SnClF in P4/nmm, tetragonal / r²SCAN+rVV10 / theoretical Kane energy at the minimum direct band gap: 0.00 eV
TiCdRb2Se4 in Fddd, orthorhombic / r²SCAN / theoretical Kane energy at the minimum direct band gap: 0.00 eV
Mg3P2 in P-3m1 / r²SCAN / theoretical Kane energy at the minimum direct band gap: 4.23 eV
Be2RbF5 in C2, monoclinic, gap: HSE06, wavelength: 589, thickness: 500 / r²SCAN / theoretical Kane energy at the minimum direct band gap: 0.74 eV
Sr6N2Te3 in I4/mmm, tetragonal / r²SCAN / theoretical Kane energy at the minimum direct band gap: 0.00 eV / theoretical absorption onset offset E_onset − Eg: 0.18 eV
HgSiSe3 in P42/mnm / r²SCAN+rVV10 / theoretical Kane energy at the minimum direct band gap: 4.93 eV / theoretical absorption onset offset E_onset − Eg: 0.29 eV
MoGa4Ca3O12 in Ia-3, cubic, gap: HSE06, wavelength: 589, thickness: 500 / r²SCAN / theoretical Kane energy at the minimum direct band gap: 0.00 eV
BeCs2GeSe4 in Fddd, orthorhombic / r²SCAN+rVV10 / theoretical Kane energy at the minimum direct band gap: 0.01 eV
RbTe in P-62m, hexagonal / r²SCAN / theoretical Kane energy at the minimum direct band gap: 0.05 eV
Li3Cu2In5O10 in R-3m / r²SCAN / theoretical Kane energy at the minimum direct band gap: 0.00 eV
rhombohedral AlLaO3 / r²SCAN / theoretical Kane energy at the minimum direct band gap: 0.02 eV
NbS2Br2 in C2/m, monoclinic / r²SCAN+D4 / theoretical Kane energy at the minimum direct band gap: 0.00 eV
ScLiSe2 in R-3m, rhombohedral / r²SCAN+rVV10 / theoretical Kane energy at the minimum direct band gap: 2.13 eV
MoMgRb4N4 in I222, orthorhombic / r²SCAN / theoretical Kane energy at the minimum direct band gap: 1.08 eV
1T-SnSeS / r²SCAN+rVV10 / theoretical Kane energy at the minimum direct band gap: 0.33 eV
SnPBr in P3m1, trigonal / r²SCAN+rVV10 / theoretical Kane energy at the minimum direct band gap: 7.00 eV / theoretical absorption onset offset E_onset − Eg: 0.04 eV